First-principles data

SiMe4 adsorbed on bare InP(110), intact molecule, surface coverage 0.68 nm^-2; r²SCAN+rVV10; shortest nonbonded distance from adsorbate H to surface In: 2.67 Å; largest change in Si-C bond length on adsorption: 0.014 Å